compound; symmetry; system; theory; remark; result
AlBaO8Sb2; P-3m1, no. 164; -; SCAN+rVV10; -; DOS within ~0.4 eV of EF 0.769 states/eV per atom
InNY3; Pm-3m, no. 221; -; HSE06 hybrid DFT; -; DOS within ~0.4 eV of EF 0.326 states/eV per atom
LaNiO2; P4/mmm, no. 123; -; r²SCAN+rVV10; -; "DOS within ~0.4 eV of EF 0.133 states/eV per atom; spin polarisation of the electronic states near the Fermi level 45.72 %; largest local spin magnetic moment μ_spin 0.922 μ_B"
Ru4Cu3NiP4; P-43m; on the lattice of Ru4NiPd3P4; DFT (PBEsol); doubtful; DOS within ~0.4 eV of EF 0.442 states/eV per atom
AgAl4Co4Ru; P2/m, no. 10; -; HSEsol; -; "DOS within ~0.4 eV of EF 0.267 states/eV per atom; spin polarisation of the electronic states near the Fermi level 17.44 %; largest local spin magnetic moment μ_spin 1.911 μ_B"
Al2Ir6Zn3Zr; Immm, no. 71; -; WC; -; DOS within ~0.4 eV of EF 0.243 states/eV per atom
GdLaN2; R-3m, no. 166; -; DFT (PBEsol); -; "DOS within ~0.4 eV of EF 0.153 states/eV per atom; spin polarisation of the electronic states near the Fermi level 37.73 %; highest phonon frequency at q = 0 for the cell used in the calculation 493.5 cm⁻¹; largest local spin magnetic moment μ_spin 6.910 μ_B"
RhSiZr; Pnma, no. 62; -; DFT-LDA; -; DOS within ~0.4 eV of EF 0.641 states/eV per atom
AgIn2ZnZr2; P-6m2, no. 187; -; r²SCAN+SOC; -; DOS within ~0.4 eV of EF 0.510 states/eV per atom
Ag4SrZn; P-6m2, no. 187; -; DFT (PBEsol); doubtful; DOS within ~0.4 eV of EF 0.380 states/eV per atom
Sc3CSn; Pm-3m; -; LAK; -; DOS within ~0.4 eV of EF 0.433 states/eV per atom
BCo2GeLa; I4mm, no. 107; -; WC; -; DOS within ~0.4 eV of EF 0.628 states/eV per atom
Co5Nb; Cmmm, no. 65; -; HSE06 hybrid DFT; doubtful: the cell isn't fully relaxed; "DOS within ~0.4 eV of EF 0.406 states/eV per atom; spin polarisation of the electronic states near the Fermi level 3.02 %; largest local spin magnetic moment μ_spin 2.048 μ_B"
Hf3Pd2; I4/mmm; -; DFT-LDA; -; DOS within ~0.4 eV of EF 0.867 states/eV per atom
B8MnW3; Fmmm, no. 69; -; r²SCAN+rVV10; not the ground state; "DOS within ~0.4 eV of EF 0.368 states/eV per atom; spin polarisation of the electronic states near the Fermi level 9.48 %; largest local spin magnetic moment μ_spin 3.687 μ_B"
W4Nb7Mo; I4/mmm; -; BEEF-vdW; -; DOS within ~0.4 eV of EF 0.871 states/eV per atom